First-principles data

We ran PET-OMat-S (machine-learned potential) on In₂AlGaN₂Sb₂ [Pm] and found that its B0 is 38 GPa.
We ran r²SCAN on t-ZrO₂ ([100]–[001] shear strain: +1.5%) and found that its mean nearest-neighbour distance is 2.075 Å, its d_min(O–first shell) is 2.075 Å and its distance from oxygen to the furthest atom in its first coordination sphere is 2.078 Å.
We ran HSE on RbAu₂PSe₄ [I222] (pressure: 1.5 GPa) and found that its calculated min. direct gap is 1.782 eV.
When Mg₃Zn₄O₇ [R3m] is calculated with rigid-ion Morse (force field), the average volume per atom is 12 Å^3/atom.
When TiTa₂W₅ [I4/mmm] is calculated with r²SCAN, the average volume per atom is 16 Å^3/atom.
We ran SevenNet-l3i5 (machine-learned potential) on W₄CuAl₃ [P3m1] and found that its E_form is 0.1 eV atom⁻¹.
We ran GGA-PBEsol on Zr3TaC [Pm-3m] (on the lattice of Ti3TaC) and found that its N(E) within ~0.2 eV of EF is 0.673 states/eV per atom.
When InZrTe [P4/nmm] is calculated with GGA-PBEsol, the E_form is -0.3 eV atom⁻¹.
When K₄GaBr₅ [I4] ((001)-plane biaxial strain: +2%) is calculated with DFT-LDA, the E_strain is 3.354 meV atom⁻¹ and the average in-plane stress (tensile positive) is 1.003 GPa.
We ran HSE on Ti2HfC3 [Immm] and found that its N(E) within ~0.2 eV of EF is 0.100 states/eV per atom, its Voigt–Reuss–Hill shear modulus is 197.5 GPa, its Hill Young's modulus EH is 473.1 GPa, its Poisson's ratio (Voigt–Reuss–Hill average) is 0.198, its polycrystalline P-wave velocity is 8.143 km/s and its speed of sound (shear waves, polycrystal) is 4.998 km/s.
We ran PET-OMat-S (machine-learned potential) on Ag₂SnSTeSe [Cc] and found that its speed of sound (shear waves, polycrystal) is 1.478 km/s and its Debye temperature derived from elastic moduli is 161.1 K.
When Cd₄SeTe₃ [Pm] is calculated with PET-OMAD-S (machine-learned potential), the lowest q = 0 optical phonon frequency ν_opt (minus sign if imaginary) is 26.15 cm^-1.
When Mg₂PtAg [Pmmm] is calculated with MS-PBEl, the E_form is -0.6 eV atom⁻¹.
We ran r²SCAN on Sn₂Ge₂Te₅Se₃ [P1] (remark: doubtful: it relaxed to a cell whose proportions differ from the given one's by over 8%) and found that its average volume per atom is 35 Å^3/atom.
When VIrCo [P6₃/mmc] is calculated with SG4, the calculated band-gap energy is 0.0 eV.
We ran DFT-LDA on Rb₂AuCuSe₂ [C2/m] (-1% axial strain in the [001] direction) and found that its calculated band-gap energy is 1.2 eV.
We ran r2SCAN+D3(BJ)-ATM on Al2Se5 [I4/m] (-1% biaxial strain in the (001) plane) and found that its static dielectric constant κ is 21.
We ran PET-MAD-S 1.6 (machine-learned potential) on cubic TaC (-1.5% axial strain in the [111] direction) and found that its E_strain is 1.931 meV atom⁻¹ and its uniaxial stress (+ tensile, − compressive) is -3.574 GPa.
We ran DD-RSH-CAM+SOC on CaLaAsTe [R3m] (on the lattice of CaLaAsSe) and found that its calculated min. direct gap is 1.667 eV.
We ran rSCAN on CaCu2SiS4 [I-42m] (remark: doubtful: it includes the strain energy of another functional's geometry) and found that its E_form is -1.0 eV atom⁻¹.
When HgSnS₂ [R3̄m] is calculated with vdW-DF-C09, the E_form is -0.6 eV atom⁻¹.
We ran r2SCAN+D3(BJ) on InGa₃Te₃Se [P3m1] and found that its calculated band-gap energy is 0.8 eV.
We ran HSE on Zr₂CoAs₄ [P4̄m2] and found that its elastic tensor component C33 is 204.7 GPa, its elastic tensor component C44 is 58.33 GPa, its Poisson's ratio (Voigt–Reuss–Hill average) is 0.309, its polycrystalline P-wave velocity is 5.380 km/s, its speed of sound (shear waves, polycrystal) is 2.830 km/s and its Debye temperature derived from elastic moduli is 361.7 K.
We ran DFT-LDA on GeTe₂ [P3̄m1] (in the SiTe₂ lattice) (remark: without LO-TO splitting) and found that its highest phonon wavenumber at q = 0 (without LO–TO splitting) is 130 cm^-1.